First-principles data

surface reaction CCH2CH2CCCH2CHC_ads → CCH2CH2CCCHCHC_ads + H_ads on single-crystal Ru(0001)
functional: optB88-vdW//rev-vdW-DF2
remark: not checked against measurements
reaction energy with each species adsorbed separately: -0.06 eV